Simulation summary

| Crystal | Space group | Functional | Field gradient Vzz (Lu) [×10²¹ V/m²] | Field gradient's asymmetry (Lu) | Quadrupole coupling size (Lu) [MHz] | Highest NQR line (Lu) [MHz] |
|---|---|---|---|---|---|---|
| LuCo5P3 | Pnma | r²SCAN | -4.08 | 0.89 | 344 | 67.4 |